First-principles data

* BeCsBrCl2 (Cc): DFT-HSE06 calculated energy band gap 6.42 eV